When Gd3CuO6 [P-1, no. 2] is calculated with r2SCAN+rVV10, the ρ_calc is 7.95 g/cm³, the decomposition energy (negative if stable) is 10 meV/atom and the cohesive energy is 6.44 eV per atom.
We ran r2SCAN+rVV10 on HfZr3O [R3, no. 146] and found that its K0 is 135 GPa.
When Hf3V2Ge3 [P63/mcm, no. 193] is calculated with r2SCAN+rVV10, the formation energy per atom is -0.72 eV per atom.
We ran r2SCAN+rVV10 on La4Au2O [Cmce, no. 64] and found that its rigidity modulus is 21 GPa and its E-modulus is 57 GPa.
We ran r2SCAN+rVV10 on Sr4Ti3O10 [I4/mmm] and found that its cell volume per atom is 12.5 Å³ per atom.
We ran r2SCAN+rVV10 on InSbSe [Pbam, no. 55] and found that its K0 is 24 GPa.
We ran DFT (r2SCAN) on the KBi2CuS4 (110) surface [Cmc21, no. 36] and found that its specific surface energy is 0.34 J/m^2.
When LaPd2Au4 [I4/mmm, no. 139] is calculated with DFT (r2SCAN), the K0 is 130 GPa.
We ran DFT (r2SCAN) on ZrVCo [Amm2] and found that its cell volume per atom is 15.0 Å³ per atom.
We ran r2SCAN+rVV10 on Y4ZnI5 [C2/m, no. 12] and found that its formation energy per atom is -1.21 eV per atom.
We ran r2SCAN+rVV10 on Y3Pd2Ag3 [P-62m, no. 189] and found that its ρ_calc is 7.78 g/cm³, its decomposition energy (negative if stable) is 17 meV/atom, its cohesive energy is 4.49 eV per atom and its DOS at the Fermi level is 0.68 per eV per atom.
We ran DFT (r2SCAN) on the ThIr3 (01-15) surface [R-3m, no. 166] and found that its specific surface energy is 2.13 J/m^2.
We ran DFT (r2SCAN) on Sc3BO6 [Pnma, no. 62] and found that its ρ_calc is 3.70 g/cm³, its decomposition energy (negative if stable) is 32 meV/atom and its cohesive energy is 7.06 eV per atom.
When Ba8Pt8MoTe7O48 [P312, no. 149] is calculated with r2SCANh, the net magnetic moment μ is 0.00 μB/atom.
When La3CO2 [Immm, no. 71] is calculated with DFT (r2SCAN), the net magnetic moment μ is 0.00 μB/atom.
We ran DFT (r2SCAN) on HfZr2 [Cmcm] and found that its net magnetic moment μ is 0.00 μB/atom.
When LaCo2 [P6/mmm, no. 191] is calculated with DFT (r2SCAN), the rigidity modulus is 37 GPa and the E-modulus is 97 GPa.
When Gd2Hg [P63/mmc] is calculated with r2SCAN+rVV10, the ρ_calc is 10.44 g/cm³, the cohesive energy is 3.48 eV per atom and the DOS at the Fermi level is 0.733 per eV per atom.
We ran DFT (r2SCAN) on Zr3InN [Cmcm, no. 63] and found that its ωp,min over all directions is 1.93 eV, its maximum plasma frequency over all directions is 5.02 eV, its plasma frequency ωp along a is 5.02 eV, its b-axis plasma frequency is 1.93 eV, its plasma energy along the c direction is 2.97 eV and its root mean square Fermi velocity is 4.34 10⁵ m/s.
We ran DFT (r2SCAN) on HoHfGe [P4/nmm, no. 129] and found that its rigidity modulus is 53 GPa and its E-modulus is 134 GPa.
When cubic LaTiO3 [Pm-3m] is calculated with DFT (r2SCAN), the ρ_calc is 6.41 g/cm³, the decomposition energy (negative if stable) is 42 meV/atom, the cohesive energy is 6.91 eV per atom and the DOS at the Fermi level is 0.41 per eV per atom.
We ran vdW-DF-cx on Bi2Sn2Se5 [P-3m1, no. 164] and found that its ρ_calc is 7.02 g/cm³ and its decomposition energy (negative if stable) is 3 meV/atom. Experimentally, Bi2Sn2Se5 (orthorhombic) has a density of 6.7046 g/cm³ (calculated from X-ray cell).
We ran DFT (r2SCAN) on Ca2Pd2Ag [Immm, no. 71] and found that its formation energy per atom is -0.61 eV per atom.
When InIrO4 [P2/c] is calculated with r2SCAN+rVV10, the largest local moment is 0.69 μ_B, the magnetic polarization J is 0.00 T, the magnitude of the spin polarisation P at the Fermi energy is 0.00 % and the energy change from FM to the most stable non-FM ordering is -18 meV per magnetic atom.